crystal & space group & system & method & result \\
\hline
monoclinic HgZnSeS & Cc & -1.2% axial strain in the [010] direction & r2SCAN meta-GGA & E(ε) − E(0) 0.679 meV per atom; uniaxial stress (+ tensile, − compressive) -0.751 GPa \\
hexagonal zinc(II) sulfide & P6_3mc & +2% (0001) biaxial strain & Stillinger-Weber (force field) & E(ε) − E(0) 4.565 meV per atom; average in-plane stress (σ_xx + σ_yy)/2 (tensile > 0) 1.882 GPa \\